Computed values

r2SCAN shifted to the HSE06 gap run on HoPmNa2S4 in P2/m, monoclinic finished: refractive index extrapolated to infinite wavelength = 2.23, electronic dielectric constant = 4.97, n at 589 nm = 2.34, long-wavelength birefringence = 0.122, birefringence at a wavelength of 589 nm = 0.152, V_d = 14
r2SCAN shifted to the HSE06 gap+SOC run on Tl3RbI4 in Cmmm, orthorhombic finished: refractive index extrapolated to infinite wavelength = 2.24, electronic dielectric constant = 5.03, n at 589 nm = 2.44, long-wavelength birefringence = 0.006, birefringence at a wavelength of 589 nm = 0.009, threshold energy for direct absorption of 1 per micrometer = 2.51 eV